Calculated properties

crystal	space group	functional	calculated band gap E_g [eV]
Ca₄N₂ClF	#166	HSE	3.32
Fr₂NaCmCl₆	#225	HSE	6.20
double perovskite Cs₂LiLuCl₆	-	HSE	6.72
ordered Sn₀.₅Ge₀.₅F₃	#12	HSE	5.60